First-principles data

rev-vdW-DF2 predicts that Ni(NO) adsorbed on Ni-terminated δ-Ni2Si(100) (axes b < a < c) has a minimum adsorbate–surface Ni–Si distance of 2.37 Å, a shortest bond from adsorbate Ni to surface Ni of 2.45 Å, a r(Ni–N) within the adsorbate of 1.66 Å and a r(N–O) within the adsorbate of 1.16 Å.
rev-vdW-DF2 predicts that adsorbed Ni(CH₂CHCH₂)₂ on Ni/Si-terminated NiSi(111) has a minimum adsorbate–surface Ni–Si distance of 2.33 Å, a shortest bond from adsorbate Ni to surface Ni of 2.44 Å, a minimum adsorbate–surface C–Si distance of 1.91 Å, a longest Ni–C bond in the adsorbed species of 2.24 Å and a maximum C–C bond distance in the adsorbate of 1.51 Å.